Computed values

compound & system & theory & remark & result \\
\hline
HfO$_{2}$ in the amorphous state & reaction Hf-O + H2 → Hf-H + H-O of one molecule with one Hf-O bond, one typical bond, r = 2.2 Å, θ(Hf–O–Hf) = 103°/144° to it, nearest neighbors of attacked Hf: 8 O, of leaving O: 3 Hf & PBE0-D3(BJ) on r²SCAN+rVV10 geometries & a learned potential made the glass; the attacked bond doesn't fully break & theoretical Γ-point electronic gap of the cell in the reaction's final state 5.66 eV \\
amorphous SiOCN with 11% H (modelled as Si40O40N18C10H14) & reaction Si-N + HF → Si-F + H-N of one molecule with one Si-N bond, at one 1.72 Å bond picked as typical, with the attacked Si bonded to 2 O and 2 N, and the leaving N to 3 Si at angles of 118° and 118° to the bond & r²SCAN+rVV10 & the glass is a bond-switching model; the attacked bond doesn't fully break & theoretical Γ-point electronic gap of the cell in the reaction's final state 4.36 eV \\
amorphous SiOₓ with x = 1.5 (modelled as Si44O66) & reaction Si-O + H2O → Si-OH + H-O of one molecule with one Si-O bond, at one 1.6 Å bond picked as typical, with the attacked Si bonded to 4 O, and the leaving O to 2 Si at an angle of 156° to the bond & PBE0-D3(BJ) on r²SCAN+rVV10 geometries & the glass is a bond-switching model; the attacked bond doesn't fully break & theoretical Γ-point electronic gap of the cell in the reaction's final state 4.61 eV \\
organosilicate glass (SiCOH) with one methyl group to each Si (modelled as Si22C22O33H66) & reaction Si-CH3 + HF → Si-F + CH4 of one molecule with one Si-CH3 bond, at one 1.84 Å bond picked as typical, with the attacked Si bonded to 3 O and 1 C, and the leaving C to 3 H and 1 Si at angles of 110°, 111° and 112° to the bond & PBE0-D3(BJ) on r²SCAN+rVV10 geometries & the glass is a bond-switching model & theoretical electronic gap of the cell at k = 0 before the gas molecule enters 7.66 eV; theoretical cell bandgap at the Γ point with the molecule adjacent, prior to reaction 7.70 eV; theoretical Γ-point band gap of the cell at the transition state 7.58 eV; theoretical Γ-point electronic gap of the cell in the reaction's final state 7.66 eV \\
H-free amorphous silicon oxycarbide with 9 at.% C (Si$_{42}$C$_{10}$O$_{64}$ model) & reaction Si-C + NH3 → Si-NH2 + H-C of one molecule with one Si-C bond, one typical bond, r(Si–C) = 1.89 Å, CN(attacked Si) = 2 O + 2 C, CN(leaving C) = 4 Si, θ at C = 84°, 103°, 112° relative to the bond & PBE0-D3(BJ) on r²SCAN+rVV10 geometries & the glass is a bond-switching model & theoretical electronic gap of the cell at k = 0 before the gas molecule enters 6.84 eV; theoretical cell bandgap at the Γ point with the molecule adjacent, prior to reaction 6.84 eV; theoretical Γ-point band gap of the cell at the transition state 5.34 eV; theoretical Γ-point electronic gap of the cell in the reaction's final state 6.67 eV \\